DFT results

r2SCAN with hybrid band edges gives the amorphous Zn0.6Ti0.4O1.02N0.25/4H-SiC interface (remark: a learned potential made the glass; this method failed a lab check: barrier for electrons) a CBO (insulator minus the semiconductor) of -0.506 eV.